Q: What does hybrid DFT (HSE06) give for ordered Mg0.5Hg0.5O (space group No. 166)?
A: The enthalpy of formation is -1.5 eV/atom.

Task: estimate the DFT (r2SCAN) result for MnCo3Ga4 (space group No. 123).
Answer: enthalpy of formation -0.2 eV/atom